DFT results

At the r²SCAN level, tetragonal W3Ni4 in #139 shows an electronic density of states near the Fermi level (within about 0.2 eV) of 0.896 states/eV per atom.

At the GGA-PBEsol level, rhombohedral Mo3W3Sn2 in #148 (remark: without LO-TO splitting) shows a highest-frequency Γ mode without LO–TO splitting of 250 1/cm.

According to PET-OMAD-S (machine-learned potential), cubic ScHfAl4 in #216 has a min. optical phonon freq. at Γ (imag. as negative) of 138.1 1/cm.

At the rev-vdW-DF2 level, orthorhombic Pb4S3Se in #38 (remark: doubtful) shows a directionally averaged hole effective mass (harmonic mean) of 0.295 m_e.